Simulation summary

monoclinic NbSSe (Pm) by r²SCAN -> calculated density 5.11 g/cm³, energy relative to the most stable decomposition products 2 meV atom⁻¹, E<sub>coh</sub> 5.08 eV per atom